We ran optB88-vdW//rev-vdW-DF2 on MoO2I2* → MoOI2* + O* on Mo(321) precovered with 5.4 Si/nm² (in-plane cell area 1.11 nm²) (remark: the same calculation in rev-vdW-DF2 missed its lab check on clean surfaces' barriers; it may split as it lands) and found that its activation energy from the adsorbed reactant is 0.33 eV.
We ran LAK on r2SCAN geometries on an O atom (bonded to 4 Zn at 1.93 to 2.11 Å) in amorphous In-Ga-Zn oxide (In:Ga:Zn = 1:3:6) (defect-free, quenched sample 7) (remark: such values missed their lab check; a learned potential made the glass) and found that its C_Q(¹⁷O) is 1.41 MHz.
When the gas-phase dissociative electron attachment e⁻ + MnCp(C2Me2)(CO) → MnCp(CO)⁻ + MeC≡CMe (C2Me2: 2-butyne) is calculated with ωB97M-V//ωB97X-D3(BJ) (remark: not checked against measurements; a ground state's spin is unsure; spin-contaminated), the 0 K thermochemical threshold energy is 0.45 eV.
We ran DFT-PBEsol on interstitial Si in alpha-Al2O3 (defect charge of +2) and found that its smallest eigenvalue of the on-site force-constant matrix of Si is 36.0 eV/Å², its on-site IFC of Si (intermediate axis) is 36.4 eV/Å² and its Si self-force constant along the stiffest principal axis is 36.4 eV/Å².
We ran DFT-r2SCAN on grain boundary diffusion of Ta along the Σ5 (210)[001] symmetric tilt grain boundary in fcc Cu (remark: this method missed its lab check; may depend on the cell's width) and found that its diffusion activation energy along [001], including any defect formation is 1.19 eV, its activation energy in the easiest direction minus the bulk value is -0.70 eV and its ΔQ + E_seg for the direction of lowest activation energy, with ΔQ = Qgb − Q_bulk is -1.25 eV.
We ran r2SCAN on HSE06 geometries on Cr replacing Si in Si2N2O (Cmc21) (charge +1, spin 1/2, about C1 symmetry, nucleus: Si with 1 O at 1.61 Å and 3 N at 1.71 to 1.76 Å, 2.97 Å from the atom with the most spin) and found that its site spin magnetisation (Voronoi-cell integration) is 0.005 electrons.
We ran DFT-HSE06 on Mg replacing B next to Mg replacing B in h-BN (P63/mmc) (at the measured lattice, charge -1, spin 1/2, about C1 symmetry, nucleus: N with 2 B at 1.40 to 1.41 Å and 1 Mg at 1.97 Å, 2.66 Å from the atom with the most spin) (remark: this charge is never the stable one) and found that its smallest-magnitude principal value of the ¹⁴N hyperfine tensor is 12.8 MHz, its intermediate-magnitude principal value of the ¹⁴N hyperfine tensor is 13.0 MHz, its principal ¹⁴N hyperfine coupling constant of largest magnitude is 25.0 MHz and its core polarisation term of the ¹⁴N isotropic HFCC is -3.64 MHz.
We ran r2SCAN + T-matrix and Boltzmann transport on La replacing In in zinc-blende InAs (N_defect = 1E+20 cm-3, zero defect charge) (remark: this method missed its lab check; the host's gap nearly or wholly closes in this functional) and found that its mean inverse phonon lifetime at 0.5 THz from defect-induced force-constant changes alone is 0.97 ns⁻¹, its mean inverse phonon lifetime at 1 THz from defect-induced force-constant changes alone is 190 ns⁻¹, its mean inverse phonon lifetime at 1.5 THz from defect-induced force-constant changes alone is 71 ns⁻¹ and its mean inverse phonon lifetime at 2 THz from defect-induced force-constant changes alone is 37 ns⁻¹.
When F-43m CdTe containing 9.0×10²⁰ cm⁻³ of Sb_Te defects (6.25% of Te sites) (ordered doping with neutral centers, lattice parameters constrained to undoped r2SCAN+rVV10 values, excluding spin-orbit coupling) is calculated with LAK on r2SCAN geometries (remark: the same calculation in HSE06 missed its lab check), the theoretical doped-minus-undoped band gap difference using the host-like band edges is -0.130 eV.
We ran DFT-HSE06 on Y replacing Al in wurtzite AlN (charge +1, spin 1/2, about Cs symmetry, nucleus: Al with 4 N at 1.85 to 1.96 Å, 1.96 Å from the atom with the most spin) (remark: the isotropic part lacks core polarization) and found that its a_iso(²⁷Al) is -20.4 MHz and its ²⁷Al anisotropic hyperfine constant b (A∥ = a + 2b) is 0.92 MHz.
We ran HSE06 (partly with r2SCAN force constants) + T-matrix and Boltzmann transport on Se replacing O in m-HfO2 (neutral defect at a three-coordinate O site, Se displaced from the site on relaxation, 1×10²⁰ defects per cm³) (remark: the same calculation in r2SCAN missed its lab check; the host's anharmonic force constants fit less well than usual) and found that its mean rate of pure mass-difference scattering of phonons by defects at 1.5 THz is 0.19 ns⁻¹, its mean rate of pure mass-difference scattering of phonons by defects at 2 THz is 0.82 ns⁻¹, its mean rate of pure mass-difference scattering of phonons by defects at 3 THz is 20 ns⁻¹, its mean rate of pure mass-difference scattering of phonons by defects at 4 THz is 14 ns⁻¹, its mean rate of pure mass-difference scattering of phonons by defects at 6 THz is 28 ns⁻¹ and its mean rate of pure mass-difference scattering of phonons by defects at 8 THz is 41 ns⁻¹.
When an N atom (bonded to 2 C and Hf; one of 2 alike) of intact adsorbed Hf(NMe2)4 on clean Ge(100)-p(2×2) surface with asymmetric dimers (adsorbed at an areal density of 0.78/nm²) is calculated with r2SCAN ΔSCF on r2SCAN+rVV10 geometries (remark: not checked against measurements), the N 1s binding energy shift relative to N bonded to 2 C and one Hf in gas-phase TDMAH is 0.12 eV, the initial-state N 1s binding energy shift (vs. N bound to 2 C and Hf in gaseous TDMAH) is 1.68 eV and the final-state contribution to the N 1s binding energy shift relative to N bonded to 2 C and Hf in gas-phase Hf(NMe2)4 is -1.56 eV.